compound	space group	system	theory	result
RhAgW₂	Pmm2, #25	at the lattice parameters of W₂IrRh	HSE12	DOS within ~0.2 eV of EF 0.417 states/eV per atom; average vF 5.874 10⁵ m/s
MgPb₃Se₂Te₂	R3m, #160	-	DSH+SOC	theoretical Eg 0.4 eV
Zr₂BTe	R3̄m, #166	-	WC	DOS within ~0.2 eV of EF 0.464 states/eV per atom; average vF 4.709 10⁵ m/s
MgHg₄Se₄Te	Imm2, #44	-	GGA-PBEsol	formation energy per atom -0.4 eV/atom